Simulation summary

1. CH2CoO3 (R-3): r2SCAN+U+rVV10 shifted to the HSE06 gap ordinary refractive index at 589 nm 1.62, nc(589 nm) 1.68
2. Tl3SbS3 (R3m): r2SCAN+rVV10 shifted to the HSE06 gap ordinary refractive index at 589 nm 3.78, nc(589 nm) 3.51
3. Na6ZnSn2 (C2/m): r2SCAN shifted to the HSE06 gap RI at 589 nm (40° from the c axis) 2.90, refractive index for 589 nm light polarised at an angle of 32° to the a-axis 2.86, refractive index nb at 589 nm 3.52
4. robinsonite (Pb4Sb6S13): r2SCAN+rVV10 shifted to the HSE06 gap refractive index for 589 nm light polarised at an angle of 6° to the a-axis 3.72, refractive index at 589 nm nearly normal to the ab plane 4.30, refractive index nb at 589 nm 5.19